We ran DFT (PBE) on tetragonal Al2CoIr (P4/mmm) and found that its lowest zone-centre optic mode frequency (negative when imaginary) is 153.1 cm-1.
We ran Tersoff (force field) on SiGe (P3m1) (+1.5% uniaxial strain along [0001], other dimensions held) and found that its lowest zone-centre optic mode frequency (negative when imaginary) is 56.47 cm-1.
When rhombohedral Sb2SSeTe (R3m) is calculated with PET-MAD-S 1.6+D3(BJ) (machine-learned potential), the lowest zone-centre optic mode frequency (negative when imaginary) is 43.42 cm-1.
We ran DFT (PBEsol) on trigonal SnGe2Te3 (P3m1) and found that its lowest zone-centre optic mode frequency (negative when imaginary) is 54.17 cm-1.
We ran SevenNet-l3i5 (machine-learned potential) on SrCaRu2O6 (Imm2) and found that its lowest zone-centre optic mode frequency (negative when imaginary) is 30.94 cm-1.
When a 2D sheet of ordered MoSe0.5S1.5 (in-plane strain: +1.6%, biaxial) is calculated with GFN1-xTB (tight binding), the lowest zone-centre optic mode frequency (negative when imaginary) is 103.0 cm-1.
We ran PET-OMat-S (machine-learned potential) on ZrSi2C3 (I-4m2) and found that its lowest zone-centre optic mode frequency (negative when imaginary) is 173.7 cm-1.
We ran DFT (PBEsol) on orthorhombic ordered In0.5Al0.5N (Pmc21) and found that its lowest zone-centre optic mode frequency (negative when imaginary) is 94.24 cm-1.
We ran PW91 on trigonal Cd2AsCl (P3m1) (-1% strain applied along the [0001] axis) and found that its lowest zone-centre optic mode frequency (negative when imaginary) is 28.63 cm-1.
When monoclinic BiAuS4 (P2/m) is calculated with SevenNet-l3i5 (machine-learned potential), the lowest zone-centre optic mode frequency (negative when imaginary) is 16.29 cm-1.
When AlInGa2O6 (R3) is calculated with MACE-MPA-0 (machine-learned potential), the lowest zone-centre optic mode frequency (negative when imaginary) is 140.4 cm-1.
When tetragonal CaPbO3 (calcium metaplumbate) (I4/mcm) is calculated with DFT (PBEsol), the lowest zone-centre optic mode frequency (negative when imaginary) is -200.7 cm-1.